Cu-doped CdTe (F-43m, 4.5×10²⁰ cm⁻³, 3.12% of Cd sites substituted), non-SOC calculation, ordered array of charge-neutral dopants, undoped r2SCAN+rVV10 cell parameters | LAK on r2SCAN geometries (remark: not checked against measurements) | spectral weight kept by the unfolded band (at the Fermi surface): 68 % | share of the band on Cu (at the Fermi surface): 20 % | share of the band on the replaced atom before doping (at the Fermi surface): 0.5 %
ZnTe (F-43m) with 6.25% of the Zn atoms replaced by Cu (1.1×10²¹ cm⁻³), non-SOC calculation, ordered array of charge-neutral dopants, undoped r2SCAN+rVV10 cell parameters | LAK on r2SCAN geometries (remark: not checked against measurements) | spectral weight kept by the unfolded band (at the Fermi surface): 66 % | share of the band on Cu (at the Fermi surface): 20 % | share of the band on the replaced atom before doping (at the Fermi surface): 1.2 %
Cd-doped AlP (F-43m, 7.6×10²⁰ cm⁻³, 3.12% of Al sites substituted), periodic charge-neutral doping, pristine r2SCAN lattice constants, SOC not included | HSE06 on r2SCAN geometries (remark: not checked against measurements) | spectral weight kept by the unfolded band (at the Fermi surface): 62 % | share of the band on Cd (at the Fermi surface): 7.1 % | share of the band on the replaced atom before doping (at the Fermi surface): 0.5 %
AlAs (F-43m) with 6.25% of the Al atoms replaced by Cd (1.4×10²¹ cm⁻³), periodic charge-neutral doping, pristine r2SCAN lattice constants, SOC not included | HSE06 on r2SCAN geometries (remark: not checked against measurements) | spectral weight kept by the unfolded band (at the Fermi surface): 64 % | share of the band on Cd (at the Fermi surface): 7.3 % | share of the band on the replaced atom before doping (at the Fermi surface): 1.1 %
0.781 at.% In-substituted Si (Fd-3m, impurity density 3.9×10²⁰ cm⁻³), periodic charge-neutral doping, pristine r2SCAN lattice constants, SOC not included | HSE06 on r2SCAN geometries (remark: not checked against measurements) | spectral weight kept by the unfolded band (at the Fermi surface): 68 % | share of the band on In (at the Fermi surface): 9.1 % | share of the band on the replaced atom before doping (at the Fermi surface): 0.8 %
2H-MoTe2 (P63/mmc) with Sb on 2.08% of the Te sites (5.4×10²⁰ cm⁻³), bulk layered crystal, periodic array of neutral dopants, at the undoped r2SCAN+rVV10 lattice, no spin-orbit coupling | TASK on r2SCAN+rVV10 geometries (remark: not checked against measurements) | spectral weight kept by the unfolded band (at the Fermi surface): 64 % | share of the band on Sb (at the Fermi surface): 8.0 % | share of the band on the replaced atom before doping (at the Fermi surface): 0.6 %
arsenic-doped γ-InSe, R3m, with As substituting for 6.25% of the Se atoms (1.1×10²¹ /cm³), bulk, supercell with neutral dopants, site next to 3 In in the lower (−z) half-layer, fixed undoped r2SCAN+rVV10 lattice, Wyckoff site symmetry 3m, spin-orbit coupling omitted | r2SCAN on r2SCAN+rVV10 geometries (remark: not checked against measurements; another form is close in energy, and other methods may prefer it) | spectral weight kept by the unfolded band (at the Fermi surface): 61 % | share of the band on As (at the Fermi surface): 19 % | share of the band on the replaced atom before doping (at the Fermi surface): 4.4 %
cadmium-doped γ-InSe, R3m, with Cd substituting for 6.25% of the In atoms (1.1×10²¹ /cm³), bulk layered crystal, periodic neutral dopants, site beside 3 Se and 1 In (lower half of its layer, along z), undoped r2SCAN+rVV10 lattice, site symmetry 3m, no SOC | TASK on r2SCAN+rVV10 geometries (remark: not checked against measurements; another form is close in energy, and other methods may prefer it) | spectral weight kept by the unfolded band (at the Fermi surface): 64 % | share of the band on Cd (at the Fermi surface): 8.1 % | share of the band on the replaced atom before doping (at the Fermi surface): 1.8 %